First-principles data

## low quartz (silica)
PBE+D3(BJ) results
remark: doubtful: it includes the strain energy of another functional's geometry
energy relative to the P6322 structure: -21.81 meV/atom